Computed values

crystal & symmetry & system & lab value & theory & result \\
\hline
Ba2RuO3(BO3) & P4bm, no. 100 & - & - & r²SCAN & volumetric mass density 6.04 g/cm^3; formation energy ΔEcp relative to the most competing phases 33 meV atom⁻¹; crystal binding energy relative to isolated atoms 5.74 eV per atom \\
CaGeF6 & Pna21, no. 33 & - & - & r²SCAN & formation energy -3.28 eV per atom \\
Nb5NiAuAl & Fmmm, no. 69 & - & - & r²SCAN & magnetic moment per atom 0.00 Bohr magnetons per atom \\
HfFe3B2 & P6/mmm, no. 191 & - & - & GGA-PBE & atomic volume 10.5 Å³ per atom \\
Li2PdBi & F-43m, no. 216 & - & - & r²SCAN & volumetric mass density 7.82 g/cm^3; formation energy ΔEcp relative to the most competing phases -14 meV atom⁻¹; DOS at EF 0.32 per eV per atom \\
Pb3Te2Br2 & R-3m, no. 166 & - & - & optB86b-vdW & magnetic moment per atom 0.00 Bohr magnetons per atom \\
TiOF & Cmmm & - & - & r2SCAN+rVV10 & formation energy -3.35 eV per atom \\
Pb2YSbO6 & C2/c & - & - & GGA-PBE & formation energy -1.85 eV per atom \\
CsRbK4O3 & I4mm, no. 107 & - & - & PET-MAD, harmonic (on a structure that the potential relaxed and DFT didn't) & MLIP-predicted lowest ω_opt(Γ) (< 0 if imaginary) 31 cm⁻¹; MLIP highest zone-center phonon frequency without the non-analytical correction 339 cm⁻¹; lowest vibrational wavenumber among modes that double the unit cell (machine-learned force field, negative when imaginary) -30 cm⁻¹; MLIP minimum phonon frequency ω_min (negative if imaginary, otherwise 0) -30 cm⁻¹; MLIP maximum phonon frequency 360 cm⁻¹ \\
Th6Ni5Bi4Sb4 & I-4 & - & - & r²SCAN & volumetric mass density 10.99 g/cm^3; formation energy ΔEcp relative to the most competing phases -2 meV atom⁻¹; crystal binding energy relative to isolated atoms 5.00 eV per atom \\
K2(NH3)H2 & P3m1, no. 156 & - & - & GGA-PBE & magnetic moment per atom 0.00 Bohr magnetons per atom \\
Cs2SrPbI6 & P4/mmm, no. 123 & - & - & HSEsol & calculated lowest direct bandgap 2.89 eV; volumetric mass density 4.37 g/cm^3 \\
LiScZnP2 & P3m1, no. 156 & - & - & r²SCAN & atomic volume 16.8 Å³ per atom \\
FeCl2F & Cc, no. 9 & - & - & r2SCAN+U+rVV10 & magnetic moment per atom 0.00 Bohr magnetons per atom \\
ZrPdAs & P-62m, no. 189 & non-spin-polarized & - & r²SCAN & formation energy -0.97 eV per atom \\
IrPSe & P213, no. 198 & - & - & HSE06+D3 & calculated band gap 2.15 eV \\
Bi8Te5S7 & R3m, no. 160 & - & - & GGA-PBE & formation energy -0.31 eV per atom \\
Na2CrF4 & P21/c & element: Cr & - & PBEsol+U+V & average linear-response Hubbard U 6.15 eV; metal–ligand Hubbard ⟨V⟩ (LR) 1.49 eV; d-state share of the valence band edge calculated with PBEsol+U+V 70 % \\
KCuFe2O4 & P-3m1, no. 164 & - & - & r2SCAN+U & formation energy -1.47 eV per atom \\
K2FeH7 & Imm2, no. 44 & - & - & r²SCAN & volumetric mass density 1.75 g/cm^3; formation energy ΔEcp relative to the most competing phases 2 meV atom⁻¹; crystal binding energy relative to isolated atoms 2.40 eV per atom \\
CaLa2ZrO6 & R3, no. 146 & - & - & r²SCAN & volumetric mass density 5.59 g/cm^3; formation energy ΔEcp relative to the most competing phases 25 meV atom⁻¹; crystal binding energy relative to isolated atoms 6.90 eV per atom \\
CuFeCrO4 & Imma, no. 74 & - & - & r2SCAN+U & atomic volume 10.4 Å³ per atom \\
CsMgScSe3 & Cmcm, no. 63 & anion: Se & - & r2SCAN+rVV10 & reaction energy for hydrolysis to H2Se -0.64 eV per H₂O \\
CZSiS & Pc, no. 7 & non-spin-polarized & Cu2ZnSiS4 (wurtz-stannite, Pmn21): smallest direct gap 3.39 eV (single crystal, E perpendicular to c, extrapolated to 0 K, piezoreflectance), density 3.968 g/cm³ (300 K, X-ray) & r2SCANh & calculated lowest direct bandgap 2.93 eV; volumetric mass density 4.02 g/cm^3 \\